Simulation summary

A surface Zn atom (bonded to 3 O, and to O of the adsorbate; 1.2 Å below the adsorbate-free surface's top heavy atom) beside reacted iPrOH (split into C3H7O (on Zn) and H (on O)) on hydroxylated w-ZnO(0001) with a bridging OH coverage of 5.6 nm⁻² (surface coverage 0.92 nm⁻²) was studied in r2SCAN ΔSCF on r2SCAN+rVV10 geometries (remark: the slab has an unscreened polarization field; the slab's own field lowers the top's lines by roughly 0.2 eV against the substrate's; other products may be lower), where its Zn 2p3/2 BE shift from the substrate signal equals 0.14 eV and its Zn 2p3/2 core-level shift excluding final-state screening, relative to the same line of the substrate equals -0.04 eV.